formula; space group; method; result
C1 Hf2 N2 Zr1; P-3m1; PW91; D(E) averaged from about 0.2 eV below to about 0.2 eV above E_F 0.275 states/eV per atom
CsCl-type ZrRu; -; DFT-r2SCAN; "D(E) averaged from about 0.2 eV below to about 0.2 eV above E_F 0.255 states/eV per atom; mean magnitude of the group velocity on the Fermi surface 7.451 10⁵ m/s"